* tetragonal Cu4MgNiGa2S8 (space group No. 119): r2SCAN largest atomic moment 1.21 μB, magnetisation 0.00 T, size of the spin polarisation at Fermi level 0.00 %, lead of parallel spins over the best other order -28 meV per magnetic atom
* cubic VMo2Tc (space group No. 225): r2SCAN (remark: the magnetic order is undecided) largest atomic moment 0.14 μB, magnetisation 0.01 T, size of the spin polarisation at Fermi level 1 %, lead of parallel spins over the best other order 0.0 meV per magnetic atom
* orthorhombic BaHo2NiO5 (space group No. 71): r2SCAN (remark: 4f moments left out) largest atomic moment 1.53 μB, magnetisation 0.00 T, lead of parallel spins over the best other order -89 meV per magnetic atom
* cubic Co16Pt13 (space group No. 217): r2SCAN largest atomic moment 2.14 μB, magnetisation 1.14 T, size of the spin polarisation at Fermi level 72 %, lead of parallel spins over the best other order 37 meV per magnetic atom
* Ba4ScCrMo2O12 (space group R-3m): r2SCAN largest atomic moment 2.25 μB, magnetisation 0.04 T, size of the spin polarisation at Fermi level 100 %, lead of parallel spins over the best other order 38 meV per magnetic atom
* hexagonal ScCrS3 (space group No. 182): HSE06 largest atomic moment 2.73 μB, magnetisation 0.00 T, lead of parallel spins over the best other order -78 meV per magnetic atom
* cubic YbPd2Pb (space group No. 225): r2SCAN (remark: the magnetic order is undecided) largest atomic moment 0.38 μB, magnetisation 0.00 T, size of the spin polarisation at Fermi level 0.00 %
* monoclinic Ca2CrVO6 (space group No. 14): r²SCANh largest atomic moment 2.30 μB, magnetisation 0.00 T, lead of parallel spins over the best other order -33 meV per magnetic atom